Calculated properties

Compound & Space group & Functional & Density of electronic states g(E) within roughly 0.2 eV on either side of the Fermi level [states/eV per atom] \\
\hline
AgZn4 & I4/m & SCAN+rVV10 & 0.262 \\